Computed values

DFT-LDA run on Sr2Li3Al4Si in P-4m2 finished: average DOS within approximately ±0.2 eV of the Fermi level = 0.433 states/eV per atom
TM run on InSbTe4 in C2/m finished: average DOS within approximately ±0.2 eV of the Fermi level = 0.572 states/eV per atom